Simulation summary

| formula | space group | case | method | remark | surface formation energy [J/m2] | lab value |
|---|---|---|---|---|---|---|
| bcc elemental iron | Im-3m | (111) surface, 7.3 Å film | PBE | - | 2.76 | Fe (Im-3m): mean surface energy = 2 J/m² |
| alpha-strontium disilicide | - | (001) surface, 9.7 Å film | revTPSS | doubtful: it includes the strain energy of another functional's geometry | 0.90 | - |
| intermetallic CoPd₂Ni | Pmmm | (110) surface, 8.5 Å film | PET-OMat-S (machine-learned potential) | - | 1.52 | - |
| rock-salt lead monosulfide | - | (001) surface, 5.9 Å film | LDA | - | 0.32 | - |
| CoNiSi (cobalt nickel silicide) | F-43m | (110) surface, 9.5 Å film | MACE-MPA-0 (machine-learned potential) | - | 1.53 | - |
| ordered Sn₀.₅Si₀.₅O₂ | Cmmm | (010) surface, 15.9 Å film | LDA | - | 1.51 | - |
| Ti3CrCN3 | Cm | (010) surface, 4.5 Å film | PBEsol | - | 3.04 | - |
| intermetallic AlCu | R-3m | (11-20) surface, 6.9 Å film | PBEsol | - | 1.30 | - |
| hexagonal cadmium(II) telluride | - | (10-10) surface, 16.2 Å film | PBEsol+D3(BJ) | doubtful: it includes the strain energy of another functional's geometry | 0.42 | - |
| Hf₂ZrC₃ (hafnium zirconium carbide) | Immm | (001) surface, 19.8 Å film | PET-MAD-S 1.6 (machine-learned potential) | - | 3.78 | - |
| tetragonal gamma-lithium aluminium oxide | - | (001) surface, 7.8 Å film | PBE | doubtful: it includes the strain energy of another functional's geometry | 1.60 | - |
| Au3In | Pmmn | (100) surface, 9.4 Å film | PBE | doubtful: it includes the strain energy of another functional's geometry | 0.53 | - |
| monoclinic ClKO₃ | - | (010) surface, 8.4 Å film | MACE-MPA-0 (machine-learned potential) | - | 0.30 | - |
| Nb2CN | P-6m2 | (11-20) surface, 6.0 Å film | optB88-vdW | doubtful: it includes the strain energy of another functional's geometry | 3.03 | - |
| NiAs-type CrTe | P63/mmc | (10-10) surface, 14.3 Å film | PBE | - | 0.42 | - |
| Mo2GeSi3 | Amm2 | (010) surface, 9.1 Å film | PET-OMAD-S (machine-learned potential) | - | 1.99 | - |